Compound & Symmetry & System & Functional & Result \\
\hline
RbMgTlF$_{4}$ & I4mm & lattice parameters set to KMgTlF$_{4}$ values & optB88-vdW & calculated minimum direct energy gap 4.248 eV \\
YSc$_{3}$ & P6$_{3}$/mmc & - & r2SCAN+SOC & average DOS within approximately ±0.2 eV of the Fermi level 1.934 states/eV per atom \\